Calculated properties

copper tungsten selenide Cu3WSe5 (P-3) | r²SCAN+rVV10 | volumetric mass density: 6.90 g cm⁻³ | decomposition energy (negative if stable): 37 meV per atom | cohesive energy: 4.11 eV/atom | Fermi-level density of states: 0.33 per eV per atom
copper indium oxide Cu3InO6 (P2/m) | DFT (r2SCAN) | volumetric mass density: 5.65 g cm⁻³ | decomposition energy (negative if stable): 119 meV per atom | cohesive energy: 3.93 eV/atom
hafnium titanium selenide HfTiSe3 (Pnma), non-spin-polarized | r²SCAN+rVV10 | volumetric mass density: 7.22 g cm⁻³ | cohesive energy: 5.36 eV/atom | Fermi-level density of states: 0.86 per eV per atom
Mg7Be2(CN2)9 (P-3), non-spin-polarized | r²SCAN+rVV10 | volumetric mass density: 2.36 g cm⁻³ | cohesive energy: 5.58 eV/atom